Calculated properties

LDA on r2SCAN+rVV10 geometries run on 6-cation-layer rutile (P42/mnm) SnO2(110) slab in vacuum, 2×1 cell, bare, 1 Ge_Sn per 43 Å² cell, dopants in the middle layers (remark: not checked against measurements) finished: solution energy (taking up rutile GeO2 and giving off rutile SnO2) = 0.609 eV per Ge, doping-induced change in vacuum-level offset (absolute value) = 0.07 eV